compound & symmetry & case & method & result \\
\hline
(11$\bar{2}$0) HfNiP surface & P6$_3$/mmc, no. 194 & 5.5 Å film & PBEsol+DMFT & long-time d-shell moment in the paramagnet (maximum over sites) 0.062 Bohr magnetons; largest equal-time local magnetic moment of any d shell 1.024 Bohr magnetons; mass enhancement factor 1.114 \\
(11$\bar{2}$0) CuPt-ordered InGaSb$_2$ surface & - & 8.9 Å film & GGA-PBEsol & surface energy σ 0.5 J/m² \\
CaYZn4 & Immm & (100) surface, 4.4 Å film & GGA-PBEsol & work function Φ 3.6 eV \\
W$_4$SnS$_{10}$ & Cm, no. 8 & freestanding sheet, 1 layer & HISS & computed bandgap 0.3 eV \\